## an O vacancy near the interface of amorphous Al2O3 on amorphous InGaZn4O7, 6.7 Å into the amorphous InGaZn4O7 from interface 2, at a site bonded to 1 Ga + 1 In + 1 Zn, Fermi level at the VBM of amorphous InGaZn4O7, against O2 molecules
HSE06 results
remark: one site in one model; not checked against measurements
formation energy (q = +1): 2.23 eV
formation energy (q = 0): 3.79 eV

## the reaction CH2CHCCH2* → CH2CCHCH* + H* on Ir(111)
r2SCAN+rVV10//rev-vdW-DF2 results
remark: not checked against measurements
reaction energy with each species adsorbed separately: -0.08 eV

## a-InGaZnO₄ model prepared by cooling at 3 K/ps, O atom (bonded to 3 In and 1 Ga at 1.92 to 2.28 Å), quenched sample no. 8, free of defects
r2SCAN results
remark: such values missed their lab check; a learned potential made the glass
¹⁷O quadrupole coupling constant (C_Q): -1.66 MHz
electric-field-gradient (EFG) asymmetry η: 0.70

## SiO₂ on (001)-oriented Si₀.₇₅Ge₀.₂₅ strained to match the silicon lattice, interstitial H (charge +1; 1.4 Å into the amorphous SiO2 from the interface; nearest its centre are H at 0.0 Å, O at 1.0 Å and O at 2.3 Å) in a stack
PBEsol on HSE06 geometries results
remark: atoms' shifts narrowly missed their lab check; one small model of the interface; the alloy is an ordered stand-in
initial-state O 1s BE with the defect minus that without it, for one atom 3.1 Å from the defect center: 0.89 eV
initial-state Si 2p BE with the defect minus that without it, for one atom 3.2 Å from the defect center: 0.50 eV
initial-state Si 2p BE with the defect minus that without it, for one atom 3.3 Å from the defect center: 0.51 eV
defect-induced initial-state O 1s binding-energy shift for one atom 3.4 Å from the defect center (lower-valued of 2 site types at that distance): 0.50 eV
defect-induced ΔEB(O 1s) (initial state, one atom 3.4 Å from the defect center, higher of 2 distinct values there): 0.86 eV
initial-state Si 2p BE with the defect minus that without it, for one atom 3.4 Å from the defect center: 0.51 eV

## Be–Te pair (neutral atoms, isolated), lowest-energy electronic solution found, classical scattering integral over the repulsive part of the pair potential, energy as ECM
scalar-relativistic MP2 results
remark: not checked against measurements
transport cross-section σtr at E = 100 eV: 2.55 Å²
transport cross-section σtr at E = 300 eV: 1.38 Å²
transport cross-section σtr at E = 1000 eV: 0.613 Å²
transport cross-section σtr at E = 3000 eV: 0.252 Å²

## Fd-3m Ge with [As_Ge] = 1.4×10²¹ cm⁻³ (3.12% of lattice sites), periodic arrangement of neutral dopant atoms, undoped bulk r2SCAN cell dimensions, without spin-orbit coupling, E_CBM evaluated at L
r2SCAN results
remark: not checked against measurements; the sampled k-points may miss some valleys
electron Fermi energy (EF − Ec) with the donors replaced by host atoms and their electrons compensated by jellium: 0.523 eV

## clean (0001) surface of cobalt, reaction hexyne → C6H9* + H* (by C-H scission; hexyne = 3-hexyne), 0.84 nm² supercell, gas pressure 10 Pa
transition-state theory on r2SCAN+rVV10 results
remark: this method missed its lab check on sticking probabilities
Arrhenius activation energy for reaction from the adsorbed state (250 °C): 0.51 eV
log10 of the prefactor of the reaction from the adsorbed state in s⁻¹ at 250 °C: 13.4
log10 of the rate constant from the adsorbed state in s⁻¹ at 250 °C: 8.5
log10 of the reverse rate constant in s⁻¹ at 250 °C: 8.7
decadic logarithm of the reaction probability per incident molecule at 250 °C: 0.0

## clean Si(001)-(2×1) surface, band of the skeletal bend at C bonded to four Si (mixed with the motion of the slab's own bonds; symmetric Si-C stretch of C bonded to four Si; one mode per cell) at the reacting site after the step SiH2Cl2(g) → SiHCl2* + H* (at the two atoms of one dimer (bare Si and bare C)), computational cell 2.4 nm² in area
PBEsol results
remark: not checked against measurements; the product may have lower forms; rough, from few k-points
IR intensity per cell summed over both in-plane directions: 460 km/mol

## zinc-blende GeSi (space group F-43m), Er_Si center, chemically ordered cell, 1E20 defects/cc, each of charge +1, Er relaxes away from the substitutional site, carrier scattering of phonons omitted
r2SCAN + T-matrix and Boltzmann transport results
remark: this method missed its lab check on dopants that give free carriers; rough, as its electronic state depends on the k-points; the real, disordered material conducts heat much less well; sensitive to a small gap between the defect's levels
relative reduction in κph (300 K): 80 %
defect contribution to the thermal resistivity at 300 K: 32 m K/kW

## dissociative attachment process e + SiF₂Br → F + SiFBr⁻ in the gas phase
r2SCAN-D4//ωB97X-D3(BJ) results
remark: not checked against measurements
thermochemical threshold Eth(0 K): 3.76 eV

## gaseous GaOI, name: iodooxogallium
ωB97X-D3(BJ) results
Hirshfeld atomic charge of Ga: 0.52 e
Hirshfeld atomic charge of O: -0.51 e
Hirshfeld atomic charge of I: -0.02 e

## Ti2AlN (space group P63/mmc), interstitial H, another low site, H next to 3 Ti and 3 Al and 1 N, 2.03 Å from the nearest ideal Ti site
r2SCAN results
d_min(H-Ti): 2.00 Å
d_min(H-Al): 2.15 Å
d_min(H-N): 2.33 Å